DFT results

formula; symmetry; theory; E_form [eV atom⁻¹]; experimental value
Fe3RuSi4 (iron ruthenium silicide); #146; r2SCAN meta-GGA; -0.35; -
CrAsO4; #109; PBE0; -1.69; CrAsO4 (phase not stated): formation enthalpy -1.8347 eV/atom (298.15 K)
Fe3(HPO4)2(OH)5·2H2O; P1; r2SCAN+U+rVV10; -1.55; -
NaAcTl2; Fm-3m; r2SCAN+rVV10; -0.37; -